Computed values

| compound | symmetry | case | measured | method | remark | result |
|---|---|---|---|---|---|---|
| NaAlTe2 | I4/mcm | - | - | DFT-PBEsol | - | V/N 28.0 Å³ per atom |
| Pb3SnSe3Te | R3m, #160 | -3% isotropic strain within the (0001) plane | - | PET-OMat-S (machine-learned potential) | doubtful: the cell's symmetry or starting geometry may have kept it from a lower structure | strain energy 9.645 meV per atom; mean biaxial stress (tension positive) -1.707 GPa |
| Sc5Nb2O12 | C2/m, #12 | (100) plane strained biaxially by -1.5%, remaining dimensions unchanged | - | DFT-r2SCAN | - | DOS within ~0.4 eV of EF 0.057 states/eV per atom; strain energy 6.606 meV per atom; mean biaxial stress (tension positive) -6.394 GPa |
| LaYGa2Ge2 | P-3m1, #164 | - | - | DFT-PBEsol | doubtful: the cell's symmetry or starting geometry may have kept it from a lower structure | mass density 6.688 g/cm^3; average distance from each atom to its closest neighbor 2.685 Å; lattice parameter a 4.221 Å; c 8.245 Å; average Ge-site bond length (3 nearest neighbors) 2.438 Å |
| Be2Mg2Se3Te | R3m, #160 | [1-100] axis strained uniaxially by -1% | - | MACE-MPA-0 (machine-learned potential) | - | strain energy 0.409 meV per atom; σ (uniaxial, tension positive) -0.560 GPa |
| LaPd4Pt | Cmmm, #65 | - | - | DFT-r2SCAN | - | DOS within ~0.2 eV of EF 0.698 states/eV per atom; directionally averaged bare plasma frequency 4.355 eV; orientation-averaged ρλ product 11.77 10⁻¹⁶ Ω m² |
| BaAg2Se2 | I4/mmm, #139 | - | - | DFT-r2SCAN | - | computed minimum direct band gap 1.292 eV |
| CaAgZnSi2 | I-4m2, #119 | +1.5% isotropic strain within the (001) plane | - | DFT-r2SCAN | - | DOS within ~0.2 eV of EF 0.198 states/eV per atom; strain energy 3.757 meV per atom; mean biaxial stress (tension positive) 2.176 GPa |
| Al3Cu2Ni | Imma, #74 | - | - | DFT-PBEsol | - | V/N 14.4 Å³ per atom |
| HfZrO4 | Pc | +1% biaxial strain in the (001) plane, other dimensions held | Hf0.5Zr0.5O2 (alloy, mixed orthorhombic/tetragonal): static permittivity 61 (298 K, 10 nm ALD film, oxygen-deficient (0.1 s ozone dose), 1 kHz, zero bias, small-signal capacitance) | DFT-PBEsol | - | static dielectric constant κ 25.9 |
| Cd2Zn3O5 | Cm | -2.4% uniaxial strain along [100] | - | DFT-PBEsol | - | minimum optical phonon frequency ω_min at the Γ point (imaginary modes negative) 50.81 cm⁻¹ |
| Na3AuSe2 | R-3c, #167 | - | - | WC | - | formation enthalpy -0.87 eV atom⁻¹ |
| In3AlN3As | P3m1 | - | - | DFT-r2SCAN | - | V/N 17.1 Å³ per atom |
| CdB2SiO6 | R-3, #148 | fixed CdB2GeO6 cell | - | revPBE0 | - | computed minimum direct band gap 6.405 eV |
| YVOSe2 | C2/m | - | - | DFT-r2SCAN | without LO-TO splitting | highest phonon wavenumber at q = 0 (without LO–TO splitting) 499 cm⁻¹ |
| CsSrGaCl6 | P312, #149 | - | - | MACE-MPA-0+D3(BJ) (machine-learned potential) | - | formation enthalpy -1.98 eV atom⁻¹ |
| Si2CGe | P-4m2, #115 | P = 2.5 GPa | - | PET-MAD-S 1.6 (machine-learned potential) | - | V/N 14.7 Å³ per atom |
| Pb3SnTe4 | R-3m, #166 | - | - | TASK | doubtful | me* 0.17 m_e |
| Zn2PbO4 | Cmmm, #65 | - | - | DFT-PBEsol | - | DOS within ~0.2 eV of EF 0.120 states/eV per atom |
| CaLaTi4Ir6 | I4/mmm, #139 | - | - | DFT-r2SCAN | - | V/N 16.9 Å³ per atom |
| Y3Au3Ag3Al2Ga | Imm2 | +3.6% uniaxial strain along [001], other dimensions held | - | DFT-HSE06 | - | computed band gap 0.00 eV |
| YNiAl | P-62m, #189 | - | - | DFT (LDA) | doubtful: it includes the strain energy of another functional's geometry | formation enthalpy -0.59 eV atom⁻¹ |
| Bi2GeO5 | Cmc21, #36 | (100) plane strained biaxially by +1.5%, remaining dimensions unchanged | Bi2GeO5 (orthorhombic, Cmc21): optical gap 3.35 eV (powder, nanostructure, from absorption edge near 370 nm, nanosheet microflowers, UV-vis diffuse reflectance) | DFT-HSE06 | - | computed band gap 3.76 eV |
| In2Al2As3Sb | R3m, #160 | [1-100] axis strained uniaxially by +1% | - | DFT-r2SCAN | - | average transverse strain -0.253 % |
| CdZnSeTe | P3m1, #156 | -3% isotropic strain within the (0001) plane | - | DFT-HSE06 | - | minimum optical phonon frequency ω_min at the Γ point (imaginary modes negative) 24.58 cm⁻¹ |
| In5AlP4As2 | P3m1 | +0.8% biaxial strain in the (0001) plane | - | DFT-HSE06 | - | computed minimum direct band gap 1.228 eV; strain energy 1.491 meV per atom; mean biaxial stress (tension positive) 1.153 GPa |
| Ag2CdSe4 | I41/a, #88 | P = 6 GPa | - | DFT-HSE06 | - | V/N 21.1 Å³ per atom |
| Al7P3Bi2Sb2 | R3m, #160 | - | - | DFT-r2SCAN | - | V/N 26.1 Å³ per atom |
| SrCuBi | P-6m2, #187 | - | - | DFT-HSE06 | - | DOS within ~0.2 eV of EF 0.118 states/eV per atom; Voigt–Reuss–Hill shear modulus 27.16 GPa; Young's modulus (Voigt–Reuss–Hill average) 67.36 GPa; elastic stiffness c11 102.4 GPa; elastic stiffness c12 35.17 GPa; elastic stiffness c13 12.74 GPa |
| TlCu3S2 | C2/m, #12 | - | formation enthalpy -159.2 kJ/mol (298 K, EMF) | DFT (LDA) | doubtful: it includes the strain energy of another functional's geometry | formation enthalpy -0.23 eV atom⁻¹ |
| CdAlAsO | Pca21, #29 | - | - | DFT-HSE06 | - | formation enthalpy -1.03 eV atom⁻¹ |
| Na2MgZnSbAs | Pmm2, #25 | - | - | DFT-HSE06 | - | mass density 3.799 g/cm^3; average distance from each atom to its closest neighbor 2.805 Å; mean bond length at the As site for 8-fold coordination 2.824 Å; mean bond length at the Sb site for 8-fold coordination 2.915 Å |